First-principles data

Q: What does MACE-MPA-0 (machine-learned potential) give for La2RuAlO6 [I4/m]?
A: The V/N is 11.9 A^3/atom.

Task: estimate the GGA-PBEsol result for Li6AsO5Cl [F-43m] (+2.25% biaxial strain in the (001) plane).
Answer: V/N 11.6 A^3/atom